{"compound": "rhombohedral Ag3Rb2CsAs2", "space_group": "R-3m", "system": "(0001)-plane biaxial strain: -4.5%", "method": "TASK", "harmonic average of the effective mass of holes over crystal directions [m_0]": 0.618}
{"compound": "C2H6Zn", "space_group": "P21/c", "system": "at 1 GPa", "method": "r2SCAN+D3(BJ)", "harmonic average of the effective mass of holes over crystal directions [m_0]": 1.603}